First-principles data

Fe$_{3}$(PO$_{4}$)$_{2}$·4H$_{2}$O in P2$_{1}$/c by r2SCAN+U → elastic constant C$_{11}$ 104 GPa, elastic constant C$_{12}$ 56.4 GPa, elastic constant C$_{13}$ 45.8 GPa, elastic constant C$_{22}$ 106 GPa, elastic constant C$_{23}$ 55.9 GPa, elastic constant C$_{33}$ 149 GPa
Na2AgF6 in P21/c by DFT-r2SCAN → elastic constant C$_{11}$ 43.5 GPa, elastic constant C$_{12}$ 13.9 GPa, elastic constant C$_{13}$ 9.4 GPa, elastic constant C$_{22}$ 30.5 GPa, elastic constant C$_{23}$ 15.8 GPa, elastic constant C$_{33}$ 30.5 GPa
SbB3O6 in C2 by DFT-r2SCAN → elastic constant C$_{46}$ -4.1 GPa
Mg4Rh3Ag in R-3m by DFT-r2SCAN → elastic constant C$_{11}$ 197 GPa, elastic constant C$_{12}$ 77.2 GPa, elastic constant C$_{13}$ 63.9 GPa, elastic constant C$_{33}$ 211 GPa, elastic constant C$_{44}$ 49.2 GPa, elastic constant C$_{14}$ -13.5 GPa
FeNi$_{3}$Ga$_{2}$ in P$\bar{3}$m1 by DFT-r2SCAN → elastic constant C$_{11}$ 299 GPa, elastic constant C$_{12}$ 150 GPa, elastic constant C$_{13}$ 105 GPa, elastic constant C$_{33}$ 323 GPa, elastic constant C$_{44}$ 41.3 GPa, elastic constant C$_{14}$ -53.8 GPa
Sr$_{2}$PdRhO$_{6}$ in C2/m by DFT-r2SCAN → elastic constant C$_{46}$ -10.0 GPa
Cu2Fe3PdO8 in R-3m by r2SCAN+U → elastic constant C$_{11}$ 258 GPa, elastic constant C$_{12}$ 134 GPa, elastic constant C$_{13}$ 124 GPa, elastic constant C$_{33}$ 277 GPa, elastic constant C$_{44}$ 51.0 GPa, elastic constant C$_{14}$ 8.4 GPa
Y$_{2}$Rh$_{3}$IrSi$_{4}$ in P$\bar{4}$m2 by DFT-r2SCAN → elastic constant C$_{11}$ 288 GPa, elastic constant C$_{12}$ 135 GPa, elastic constant C$_{13}$ 102 GPa, elastic constant C$_{33}$ 282 GPa, elastic constant C$_{44}$ 101 GPa, elastic constant C$_{66}$ 139 GPa
ZrTi$_{2}$AuC in P4/mmm by DFT-r2SCAN → elastic constant C$_{11}$ 360 GPa, elastic constant C$_{12}$ 88.8 GPa, elastic constant C$_{13}$ 72.3 GPa, elastic constant C$_{33}$ 367 GPa, elastic constant C$_{44}$ 89.5 GPa, elastic constant C$_{66}$ 104 GPa
Mg$_{3}$PdZn$_{2}$ in Cmmm by DFT-r2SCAN → elastic constant C$_{44}$ 67.7 GPa, elastic constant C$_{55}$ 68.2 GPa, elastic constant C$_{66}$ 14.4 GPa
KLiZnS$_{2}$ in I$\bar{4}$m2 by DFT-r2SCAN → elastic constant C$_{11}$ 87.1 GPa, elastic constant C$_{12}$ 9.0 GPa, elastic constant C$_{13}$ 15.0 GPa, elastic constant C$_{33}$ 56.3 GPa, elastic constant C$_{44}$ 10.0 GPa, elastic constant C$_{66}$ 23.1 GPa
MgCu4Zn2 in I4/mmm by DFT-r2SCAN → elastic constant C$_{11}$ 149 GPa, elastic constant C$_{12}$ 115 GPa, elastic constant C$_{13}$ 72.1 GPa, elastic constant C$_{33}$ 202 GPa, elastic constant C$_{44}$ 25.3 GPa, elastic constant C$_{66}$ 64.0 GPa